{"compound": "GaIn2La3Rh2", "space_group": "#38", "method": "DFT-HSE06", "calculated band gap [eV]": 0.0}
{"compound": "AlIn5P6", "space_group": "#146", "method": "DFT-HSE06", "calculated band gap [eV]": 1.9}
{"compound": "Si2S3O", "space_group": "C2", "method": "DFT-HSE06", "calculated band gap [eV]": 4.6}
{"compound": "FeNi5", "space_group": "P4/mmm", "system": "(110) surface, 6.9 Å film", "method": "SOGGA", "calculated band gap [eV]": 0.0}
{"compound": "Pt2SrZr (110) surface", "space_group": "#123", "system": "t_film = 4.8 Å", "method": "HISS", "calculated band gap [eV]": 0.0}
{"compound": "BCo2GeY (100) surface", "space_group": "#107", "system": "t_film = 5.6 Å", "method": "HSE12", "calculated band gap [eV]": 0.0}
{"compound": "Al4Ir2NiRu (110) surface", "space_group": "#99", "system": "t_film = 4.2 Å", "method": "DFT-HSE06", "calculated band gap [eV]": 0.0}
{"compound": "MgAg3Ga3", "system": "(10-11) film, about 13 Å thick (on the ordered crystal's own axes), with Zn for the outermost Ag", "method": "DFT-HSE06", "calculated band gap [eV]": 0.0}